First-principles data

Crystal  Case  Theory  Remark  E_B(O 1s) (E_F = 0, calibrated to one experimental line) [eV]
uncovered (0001) face of cobalt  O atom (in C11H10Co2O5; bonded to C; O-C 1.18 Å) of the adsorbed product of the step CCTBA → CO* + C11H10Co2O5* (CCTBA dissociates at its Co-C bond), adsorption density 1.19 nm⁻²  r²SCAN ΔSCF on r²SCAN+rVV10 geometries  its lab check passed, but had no case like this; the product may have lower forms  531.24